1. fluorite-type cobalt disilicide (#225), N_i^0, 24-atom simulation cell, Si-rich chemical potentials: PBEsol (remark: doubtful: it includes the strain energy of another functional's geometry) formation enthalpy 1.11 eV
2. ordered TiSi0.5Ge0.5 (#12): PBE (remark: doubtful: it includes the strain energy of another functional's geometry) enthalpy of formation -0.49 eV atom⁻¹
3. alpha-quartz silica (#154): HSE06@PBE theoretical bandgap energy 7.67 eV [experiment: band gap = 8.9 eV (α-quartz)]
4. TiSn3S4Se4 (#156), Zr_Sn (site 3 of 3), 1-in-12 replacement: r2SCAN+D3(BJ) theoretical maximum bandgap in the neighbourhood of the Fermi energy 0.343 eV, theoretical HOMO-LUMO energy gap ΔE_HL 0.343 eV
5. δ′-niobium nitride (#194): r²SCAN average DOS within approximately ±0.4 eV of the Fermi level 0.192 states/eV per atom
6. MoSeTe (#164), ultrathin sheet, 1 layer thick: LDA (remark: doubtful) electron affinity 4.33 eV
7. YZrB4 (Immm): SevenNet-0 (machine-learned potential) Debye temperature (elastic) 673.5 K
8. SnBaS2, slab cut parallel to the (010) plane, thickness ≈ 12 Å: HSE06@PBE theoretical minimum vertical band gap 2.521 eV